Calculated properties

DFT-r2SCAN gives the (1 0 1) surface of CsNaMoO$_{4}$·2H$_{2}$O (P2$_{1}$2$_{1}$2$_{1}$, no. 19) (outermost layer O, subsurface Cs) a specific surface energy of 0.2 J/m². r2SCAN+rVV10 predicts that the (0001) surface of 1T-zirconium ditelluride (P$\bar{3}$m1, no. 164) (outermost layer Te, subsurface Zr) has a specific surface energy of 0.2 J/m². DFT-r2SCAN gives the (1 $\bar{1}$ 2) surface of YSc$_{3}$(BO$_{3}$)$_{4}$ (P$\bar{1}$, no. 2) (outermost layer 3 O, subsurface O) a specific surface energy of 0.9 J/m². DFT-r2SCAN gives the (101) surface of YFe2B2 (I4/mmm) (ending in half a plane of Y over Fe) a specific surface energy of 2.6 J/m². DFT-r2SCAN gives the (1 0 1) surface of Sr$_{5}$InGe$_{2}$ (I4/mcm, no. 140) (outermost layer half a layer of In, subsurface Sr) a specific surface energy of 0.7 J/m². r2SCAN+rVV10 predicts that the (001) surface of Y6RuI10 (P-1) (ending in I over I and I) has a specific surface energy of 0.2 J/m². DFT-r2SCAN gives the (0001) surface of rhombohedral barium bismuthate (outermost layer half a layer of Bi, subsurface BaO$_{3}$) a specific surface energy of 0.7 J/m². DFT-r2SCAN predicts that the (1 1 0) surface of Sc$_{5}$ZrZn$_{4}$ (P4/mmm, no. 123) (outermost layer Sc$_{5}$ZrZn$_{4}$, subsurface Sc$_{5}$ZrZn$_{4}$) has a specific surface energy of 1.4 J/m².